{"formula": "NbC on nitride planes Al·Al·Al·Al·Al·Al·Al·Al·Al·Al·Al·Al·Ga·Ga on GaN at +0.5% strain, In in channel plane 5", "xc": "PBEsol", "remark": "planes in order from the GaN", "n_s [10¹²/cm²]": 22.9, "mean value of the barrier height [eV]": 1.99, "lowest buckling distance among the nitride planes [Å]": 0.56, "electron gas depth [Å]": 9.47, "subband energy separation [eV]": 0.833}
{"formula": "NbN-gated GaN with a 12-monolayer nitride barrier (layer sequence 7×Al, 1×In, 4×Al) and In in channel monolayer 2 at strain ε = −0.3%", "xc": "PBE", "remark": "planes in order from the GaN", "n_s [10¹²/cm²]": 14.2, "lowest buckling distance among the nitride planes [Å]": 0.58, "electron gas depth [Å]": 3.86, "subband energy separation [eV]": 0.773}